DFT results

When the (110) surface of CaAg<sub>2</sub>Ge<sub>2</sub> (I4/mmm, No. 139) is calculated with GGA-PBEsol, the surface energy is 1.0 J/m2.

When the (02-21) surface of In<sub>4</sub>SnSe<sub>8</sub> (R3m, No. 160) is calculated with r²SCAN+rVV10, the surface energy is 0.4 J/m2.

When the (10-11) surface of Hf<sub>2</sub>GaC (P6<sub>3</sub>/mmc, No. 194) is calculated with r²SCAN+rVV10, the surface energy is 2.4 J/m2.

We ran r²SCAN on the (310) surface of Ca<sub>4</sub>SeS<sub>3</sub> (Pm-3m, No. 221) and found that its surface energy is 0.7 J/m2.

We ran r²SCAN+rVV10 on the (110) surface of K<sub>2</sub>HgSnSe<sub>4</sub> (I-42m, No. 121) (remark: may be polar) and found that its surface energy is 0.8 J/m2.

When the (20-1) surface of Bi<sub>4</sub>Te<sub>5</sub>S (Cm, No. 8) is calculated with r²SCAN+rVV10, the surface energy is 0.4 J/m2.

We ran r²SCAN on the (131) surface of W<sub>3</sub>CoB<sub>3</sub> (Cmcm, No. 63) (no spin) and found that its surface energy is 3.4 J/m2.

We ran r²SCAN+rVV10 on the (110) surface of Ag<sub>3</sub>AsSe<sub>4</sub> (Pmn2<sub>1</sub>, No. 31) and found that its surface energy is 0.3 J/m2.

When the (011) surface of ZnGeAsP (I2<sub>1</sub>2<sub>1</sub>2<sub>1</sub>, No. 24) is calculated with r²SCAN, the surface energy is 0.8 J/m2.

We ran r²SCAN on the (210) surface of ScNiSn (Pnma, No. 62) (no spin) and found that its surface energy is 1.3 J/m2.

When the (110) surface of Y<sub>3</sub>InN (Pm-3m, No. 221) is calculated with r²SCAN, the surface energy is 1.5 J/m2.

We ran r²SCAN+rVV10 on the (120) surface of Cd5TeS4 (I-4) and found that its surface energy is 0.5 J/m2.